Calculated properties

Formula  Symmetry  System  Theory  Remark  Result
Al3PAsSb  #21  -  CAM-B3LYP  -  calculated smallest direct gap 4.138 eV
MgCdHf2O6  Amm2  -  HSE06+BSE  -  refractive index at 589 nm with excitons 2.185
NaNCO  #63  -  DFT (LDA)  -  volume 13.1 Å³ per atom
MgAlGaSnAs4  #82  at 4 GPa  DFT-r2SCAN  without LO-TO splitting  highest zone-center phonon frequency 359 cm⁻¹
Au3Ag4  #71  +1.2% uniaxial strain along [010]  HSEsol  -  density of states within about 0.2 eV of the Fermi level 0.203 states/eV per atom; energy relative to the unstrained cell 0.490 meV/atom; uniaxial stress, positive in tension 0.725 GPa
HfTiRuPtSb2  #9  +1.6% uniaxial strain along [010]  r²SCAN+rVV10  -  energy relative to the unstrained cell 2.848 meV/atom; uniaxial stress, positive in tension 2.872 GPa
BiAsTa2O8  #2  -  DFT-r2SCAN  doubtful  mean electron effective mass 1.54 electron masses
SrCdBiF  #129  +1% uniaxial strain along [110]  DFT-r2SCAN  -  volume 24.7 Å³ per atom